Calculated properties

## Pd2KO3 (R-3m), strontium dopant on a potassium site (Sr_K), 1 in 8
revPBE results
remark: doubtful: a missing or small moment may come from starting with too little spin, or none
total spin magnetic moment of the cell: 0.000 μB
maximum atom-resolved spin moment: 0.000 μB

## AlCl3, selenium dopant on a chlorine site (Se_Cl) in a sheet, under +1% of biaxial strain in its plane, 4.17% Se
LDA results
total spin magnetic moment of the cell: 1 μB
maximum atom-resolved spin moment: 0.373 μB

## Cu2SrO2 (I41/amd), cobalt dopant on a copper site (Co_Cu), 12.5% Co
PBE results
total spin magnetic moment of the cell: 2 μB
maximum atom-resolved spin moment: 1.724 μB

## ordered GaTe0.75S0.25 (P3m1), phosphorus dopant on a sulfur site (P_S), 1 in 4
PBE+D3(BJ) results
remark: doubtful: the moment doesn't fit the electron count, so bands are partly filled on this k-mesh
total spin magnetic moment of the cell: 0.557 μB
maximum atom-resolved spin moment: 0.054 μB

## V2ScCs3O8 (P-3m1), neutral cesium vacancy (Vac_Cs) (12-fold site), 28-atom cell
AM05 results
total spin magnetic moment of the cell: 1 μB
maximum atom-resolved spin moment: 0.080 μB

## YScSi2O7 (C2), Fe substituting for Si, 1 in 6
r2SCAN+rVV10 results
total spin magnetic moment of the cell: 4 μB
maximum atom-resolved spin moment: 2.864 μB

## ordered Mg0.5Zn0.5O (Cm), nickel dopant on a zinc site (Ni_Zn) (site 1 of 4), 25% Ni
HSE06 results
total spin magnetic moment of the cell: 2 μB
maximum atom-resolved spin moment: 1.744 μB

## SiCO4 (P21), boron dopant on a carbon site (B_C), 1 in 4
PBEsol+D3 results
total spin magnetic moment of the cell: 1 μB
maximum atom-resolved spin moment: 0.244 μB

## TiSnS4 (P-3m1), indium dopant on a titanium site (In_Ti), 1 in 4
LDA results
remark: doubtful
total spin magnetic moment of the cell: 0.000 μB
maximum atom-resolved spin moment: 0.000 μB

## zinc-blende GaAs (F-43m), neutral gallium vacancy (V_Ga), 54-atom cell
HSE06 results
remark: doubtful
total spin magnetic moment of the cell: 3 μB

## NbPb2AlO6 (Pmm2), nitrogen dopant on an oxygen site (N_O) (site 4 of 5), 16.7% N
PBE results
total spin magnetic moment of the cell: 0.960 μB
maximum atom-resolved spin moment: 0.458 μB

## BSb, neutral boron vacancy (V_B) in a sheet, 32-atom cell
PBEsol results
remark: doubtful: the moment doesn't fit the electron count, so bands are partly filled on this k-mesh
total spin magnetic moment of the cell: 1.301 μB
maximum atom-resolved spin moment: 0.118 μB

## GeCr2SiSe6, neutral germanium-on-chromium antisite defect (Ge_Cr) in a sheet, 30-atom cell
PBEsol results
remark: doubtful: the moment doesn't fit the electron count, so bands are partly filled on this k-mesh
total spin magnetic moment of the cell: 14.5 μB
maximum atom-resolved spin moment: 2.812 μB

## CuAu-ordered Al0.5Ga0.5As, neutral gallium vacancy (V_Ga), 32-atom cell
PBE results
remark: doubtful: the moment doesn't fit the electron count, so bands are partly filled on this k-mesh
total spin magnetic moment of the cell: 1.884 μB
maximum atom-resolved spin moment: 0.147 μB

## GaAl5As6 (Cm), Si substituting for As (site 2 of 6), 1 in 18
PBE results
remark: doubtful
total spin magnetic moment of the cell: 0.040 μB
maximum atom-resolved spin moment: 0.004 μB

## NaRbH2O2 (Pm), fluorine dopant on an oxygen site (F_O) (5-fold site), under +1% of biaxial strain in the (001) plane (on the ordered crystal's own axes), 25% F
PBE results
remark: doubtful: the moment doesn't fit the electron count, so bands are partly filled on this k-mesh
total spin magnetic moment of the cell: 0.761 μB
maximum atom-resolved spin moment: 0.036 μB

## stishovite (SiO2) (P42/mnm), antimony dopant on a silicon site (Sb_Si), 1 in 8
PBE results
remark: doubtful
total spin magnetic moment of the cell: 0.497 μB
maximum atom-resolved spin moment: 0.086 μB

## RuTaSb (F-43m), manganese dopant on a ruthenium site (Mn_Ru), 1 in 8
TPSS results
total spin magnetic moment of the cell: 1 μB
maximum atom-resolved spin moment: 0.963 μB

## ZnCoTe2 (P-4m2), neutral tellurium vacancy (V_Te), under +3% of biaxial strain in the (001) plane, 32-atom cell
PBEsol results
total spin magnetic moment of the cell: 0.002 μB
maximum atom-resolved spin moment: 1.627 μB

## ordered Al0.5Ga0.5P (P-4m2), iron dopant on an aluminum site (Fe_Al), 10% Fe
PBE results
remark: doubtful: the moment doesn't fit the electron count, so bands are partly filled on this k-mesh
total spin magnetic moment of the cell: 4.188 μB
maximum atom-resolved spin moment: 2.813 μB

## Al11Mn4 (P-1), cobalt dopant on a manganese site (Co_Mn) (site 1 of 2), 1 in 8
PBE results
total spin magnetic moment of the cell: 0.001 μB
maximum atom-resolved spin moment: 0.007 μB

## delafossite LaCuO2 (R-3m), N substituting for O, 1 in 16
PBE results
total spin magnetic moment of the cell: 1 μB
maximum atom-resolved spin moment: 0.303 μB

## GeSi2N4 (Imma), carbon dopant on a nitrogen site (C_N) (next to 1 Ge and 3 Si), 1 in 16
PBE+D3 results
total spin magnetic moment of the cell: 1 μB
maximum atom-resolved spin moment: 0.544 μB

## TaNa3S4 (P-43m), neutral tantalum vacancy (V_Ta), 32-atom cell
r2SCAN results
total spin magnetic moment of the cell: 5 μB
maximum atom-resolved spin moment: 0.752 μB